Calculated properties

Crystal & Symmetry & Method & Result \\
\hline
Sb & Pmma & r²SCAN+rVV10 & nearest-neighbour Sb–Sb distance 2.92 Å \\
CaAc$_2$PtO$_6$ & P2$_1$/c & r²SCAN & minimum Pt–O interatomic distance 2.03 Å; minimum Ca–O interatomic distance 2.25 Å; minimum Ac–O interatomic distance 2.52 Å \\
NbNiPd$_2$ & Pmmn & r²SCAN & minimum Nb–Ni interatomic distance 2.65 Å; minimum Nb–Pd interatomic distance 2.66 Å \\
KTiS$_2$ & R-3m & r²SCAN & minimum Ti–S interatomic distance 2.52 Å; minimum K–S interatomic distance 3.09 Å \\
BaCuAl & Pnma & r²SCAN & minimum Cu–Al interatomic distance 2.43 Å; minimum Ba–Cu interatomic distance 3.29 Å \\
Co(C$_2$H$_8$N$_2$)(C$_2$O$_4$) & P-1 & r²SCAN+rVV10 & minimum N–H interatomic distance 1.02 Å; minimum H–C interatomic distance 1.09 Å; minimum C–O interatomic distance 1.25 Å; minimum Co–O interatomic distance 2.10 Å \\
Ba5Sb2O9(O2) & C2/c & r²SCAN & nearest-neighbour O–O distance 1.49 Å; minimum Sb–O interatomic distance 1.93 Å; minimum Ba–O interatomic distance 2.55 Å \\
CeMnH$_5$ & Cmcm & r²SCAN & minimum Mn–H interatomic distance 1.62 Å; minimum Ce–H interatomic distance 2.34 Å \\
VCoRhCu & F-43m & r²SCAN & minimum Co–Cu interatomic distance 2.51 Å; minimum V–Co interatomic distance 2.51 Å; minimum V–Rh interatomic distance 2.51 Å \\
VMn6Ge & P4/mmm & r²SCAN & nearest-neighbour Mn–Mn distance 2.63 Å; minimum V–Mn interatomic distance 2.63 Å; minimum Mn–Ge interatomic distance 2.68 Å \\
Sc$_4$Nb$_2$In$_3$N$_3$ & C2/c & r²SCAN & minimum Nb–N interatomic distance 2.16 Å; minimum Sc–N interatomic distance 2.19 Å; nearest-neighbour In–In distance 3.05 Å \\
MnSi & P2$_1$/c & r²SCAN & minimum Mn–Si interatomic distance 2.37 Å \\
Ca$_2$Cu$_9$Zn$_3$ & C222 & r²SCAN & nearest-neighbour Cu–Cu distance 2.43 Å; minimum Cu–Zn interatomic distance 2.47 Å; nearest-neighbour Zn–Zn distance 2.47 Å; minimum Ca–Cu interatomic distance 2.78 Å \\
AgCoS$_2$ & R3m & r²SCAN & minimum Co–S interatomic distance 2.25 Å; minimum Ag–S interatomic distance 2.42 Å \\
CaNiIn$_6$ & P4/mmm & r²SCAN & minimum Ni–In interatomic distance 2.70 Å; nearest-neighbour In–In distance 2.76 Å; minimum Ca–In interatomic distance 3.46 Å \\
La$_3$IrIn$_3$Sn$_2$ & P-62m & r²SCAN & minimum Ir–In interatomic distance 2.91 Å; minimum La–Ir interatomic distance 3.02 Å; minimum In–Sn interatomic distance 3.08 Å \\
SrAg$_2$S$_2$ & I4$_1$/amd & r²SCAN & minimum Ag–S interatomic distance 2.39 Å; minimum Sr–S interatomic distance 2.98 Å \\
Zr4Ti2Ga3C3 & C2/c & r²SCAN & minimum Ti–C interatomic distance 2.14 Å; minimum Zr–C interatomic distance 2.28 Å; nearest-neighbour Ga–Ga distance 2.74 Å \\
Nb$_3$AuSn & P2$_1$/m & r²SCAN & nearest-neighbour Nb–Nb distance 2.82 Å; nearest-neighbour Au–Au distance 2.85 Å; minimum Nb–Sn interatomic distance 2.89 Å \\
Sr$_2$BeZrS$_5$ & Cmc2$_1$ & r²SCAN & minimum Be–S interatomic distance 2.04 Å; minimum Zr–S interatomic distance 2.51 Å; minimum Sr–S interatomic distance 2.90 Å \\
LaRhBr & R-3m & r²SCAN+rVV10 & nearest-neighbour Rh–Rh distance 2.50 Å; minimum La–Rh interatomic distance 3.10 Å; minimum La–Br interatomic distance 3.12 Å \\
Heusler ScPt$_2$Al & - & r²SCAN & minimum Pt–Al interatomic distance 2.75 Å; minimum Sc–Pt interatomic distance 2.75 Å \\
Na$_2$PdS$_2$ & Immm & r²SCAN & minimum Pd–S interatomic distance 2.36 Å; minimum Na–S interatomic distance 2.99 Å \\
CaLa$_{12}$In$_3$ & P4/mmm & r²SCAN & nearest-neighbour La–La distance 3.55 Å; minimum La–In interatomic distance 3.59 Å; minimum Ca–La interatomic distance 3.62 Å \\